DFT results

scandium telluride (ScTe) in P6_3/mmc, Cl_Te (site 2 of 2), 1 out of 16
functional: HSE06
density of states within about 0.4 eV of the Fermi level: 0.490 states/eV per atom

Pt-Co-Au-Zn compound Pt8CoAuZn6 in Cmmm
functional: r²SCAN
calculated band gap: 0.00 eV

trirutile Ta2ZnO6
functional: r²SCAN+D3(BJ)-ATM
static dielectric constant: 38.2
experimental value: Ta2ZnO6 (Pbcn): static permittivity = 37.6 (ceramic, microwave frequency)

HfTaSi, (001) film, about 7 Å thick (on the ordered crystal's own axes)
functional: HSE06
calculated band gap: 0.00 eV

Ag-Cu compound Ag5Cu4 in Fmmm
functional: r²SCAN+D4
density of states within about 0.2 eV of the Fermi level: 0.270 states/eV per atom

Ni-Cu compound NiCu in I4_1/amd, (001) surface, t_film = 15.7 Å
functional: r²SCAN
magnetic moment: 0.25 μB per atom

Ti-Cu-Al compound TiCu2Al in P4mm, V_Cu (q = 0) (next to 1 Al, 4 Cu and 4 Ti), pure-element reservoirs, 48-atom supercell
functional: SOGGA
remark: doubtful: it includes the strain energy of another functional's geometry
formation energy: 1.45 eV

hafnium selenide (HfSe) in I4_1md, Pb_Hf, 1 out of 18
functional: r²SCAN
substitution energy: 3.72 eV

(11-20)-oriented Al4InAsSb4 surface in R3m, t_film = 8.7 Å
functional: r²SCAN+D3(BJ)-ATM
ionization energy: 5.13 eV

MgSc3In2, (10-10) film, about 9 Å thick ({211} on the underlying cubic axes), with Pb for the outermost In
functional: PBEsol
work function: 3.59 eV

Sc4Rh8TlInAl2 in I4/mmm
functional: PBEsol
bulk modulus: 174 GPa

ZrAsS in Immm, (100) surface, 3.6 Å film
functional: MS0
remark: doubtful: it includes the strain energy of another functional's geometry
surface energy: 0.91 J/m²